First-principles data

compound	symmetry	case	theory	result
SrRh$_2$B$_2$N	I4/mmm	calcium incorporated on the strontium sublattice, substitution level 1/5	r²SCAN	lattice constant a 3.834 Å; lattice constant c 10.15 Å; mean distance from the doped site to its 4 nearest neighbours 2.654 Å; change in volume per atom -0.849 %
MgPtCuIn	F$\bar{4}$3m	palladium incorporated on the copper sublattice, substitution level 1/8	r²SCAN	lattice constant a 6.385 Å; mean distance from the doped site to its 8 nearest neighbours 2.769 Å; change in volume per atom 0.336 %
MgZn$_5$S$_5$Se	Cm	-	r²SCAN	lattice constant a 16.90 Å; lattice constant b 3.874 Å; lattice constant c 7.746 Å
RhPt$_4$Pd$_7$	P$\bar{3}$m1	zinc incorporated on the palladium sublattice (site 4 of 4), dopant: Zn, 3.57%	r²SCAN	lattice constant a 2.755 Å; lattice constant c 27.15 Å; mean distance from the doped site to its 12 nearest neighbours 2.747 Å; change in volume per atom -0.282 %
scandium aluminate perovskite	Pnma	tantalum incorporated on the aluminum sublattice, dopant: Ta, 12.5%	HSE	lattice constant a 5.263 Å; lattice constant b 7.246 Å; lattice constant c 4.997 Å; mean distance from the doped site to its 6 nearest neighbours 2.057 Å; change in volume per atom 3.016 %
IrGa$_2$	P$\bar{6}$2m	-	r²SCAN	lattice constant a 7.093 Å; lattice constant c 3.064 Å; density 12.38 g/cm³; mean distance to the nearest neighbour 2.581 Å; shortest distance between two atoms 2.532 Å
YPd7Si2	I4/mmm	-	r²SCAN	lattice constant a 4.004 Å; lattice constant c 20.02 Å
Bi$_2$Ge$_3$O$_9$	P6$_3$/m	tantalum incorporated on the germanium sublattice, substitution level 1/6	r2SCAN+D3(BJ)	lattice constant a 7.091 Å; lattice constant c 9.943 Å; mean distance from the doped site to its 4 nearest neighbours 1.849 Å; change in volume per atom 4.383 %